[r2SCAN ΔSCF on r2SCAN+rVV10 geometries] amorphous SiO₂ with 4.1 F atoms/nm², Hf atom (in C4H12HfO4; bonded to 4 O, and to O of the surface) of reacted Hf(OMe)4 (split into C3H9HfO3 (on O) and CH3O (on Si)), θ = 0.69 nm⁻² (remark: its lab check passed, but had no case like this; one small patch, and a learned potential made the glass; the surface is metastable, as it has a lower form; its calibration, in a metal, may not carry over; other products may be lower; less sure for a transition metal in a compound): core-level Hf 4f7/2 binding energy (from the vacuum level of the adsorbate-free surface, calibrated to one measured line) = 21.99 eV
[HSE06 ΔSCF on r2SCAN+rVV10 geometries] OH-terminated amorphous HfO₂ (6.7 OH nm⁻²), surface Hf atom (bonded to 6 O, and to Cl of the adsorbate; 3.1 Å below the adsorbate-free surface's top heavy atom) beside intact adsorbed HfCl4, θ = 0.84 nm⁻² (remark: its lab check passed, but had no case like this; one small patch, and a learned potential made the glass; its calibration, in a metal, may not carry over; less sure for a transition metal in a compound): core-level Hf 4f7/2 binding energy (from the vacuum level of the adsorbate-free surface, calibrated to one measured line) = 21.09 eV